DFT results

When palladium incorporated on the aluminum sublattice (Pd_{Al}) in wurtzite AlN (P6₃mc, #186) (charge +2, spin 1/2, about Cs symmetry, nucleus: N with 3 Al at 1.96 Å and 1 Pd at 2.00 Å, 2.0 Å from the atom with the most spin) is calculated with r2SCAN on HSE06 geometries (remark: in a test radical the isotropic part was over 25% off the all-electron value), the isotropic ¹⁴N hfcc is 1.83 MHz and the axial part b of the ¹⁴N hyperfine interaction (A∥ = a_iso + 2b) is 2.06 MHz.
When a nitrogen monovacancy next to carbon incorporated on the nitrogen sublattice (V_{N}–C_{N}) in cubic BN (charge -1, spin 1/2, about Cs symmetry, nucleus: N with 4 B at 1.53 to 1.58 Å, 4.01 Å from the atom with the most spin, mean of 2 alike) is calculated with PBEsol on HSE06 geometries, the isotropic ¹⁴N hfcc is 9.71 MHz, the axial part b of the ¹⁴N hyperfine interaction (A∥ = a_iso + 2b) is 1.02 MHz, the ¹⁴N quadrupole coupling constant e²qQ/h is 0.32 MHz and the site spin magnetisation (Voronoi-cell integration) is 0.019 electrons.
When scandium incorporated on the gallium sublattice next to lithium incorporated on the gallium sublattice (Sc_{Ga}–Li_{Ga}) in wurtzite GaN (charge -1, spin 1/2, about C1 symmetry, nucleus: N with 3 Ga at 1.94 to 1.95 Å and 1 Li at 2.36 Å, with the most spin) is calculated with DD-PBE0 on HSE06 geometries, the isotropic ¹⁴N hfcc is 25.9 MHz, the axial part b of the ¹⁴N hyperfine interaction (A∥ = a_iso + 2b) is 35.0 MHz, the ¹⁴N quadrupole coupling constant e²qQ/h is 4.03 MHz and the site spin magnetisation (Voronoi-cell integration) is 0.749 electrons.
We ran PBEsol on HSE06 geometries on rhodium in an interstitial position (Rhᵢ) in β-Si₃N₄ (charge 0, spin 1/2, about C1 symmetry, nucleus: N with 3 Si at 1.75 Å and 1 Rh at 2.38 Å, 2.38 Å from the atom with the most spin) and found that its isotropic ¹⁴N hfcc is 5.14 MHz, its axial part b of the ¹⁴N hyperfine interaction (A∥ = a_iso + 2b) is 1.75 MHz, its ¹⁴N quadrupole coupling constant e²qQ/h is -1.18 MHz and its site spin magnetisation (Voronoi-cell integration) is 0.028 electrons.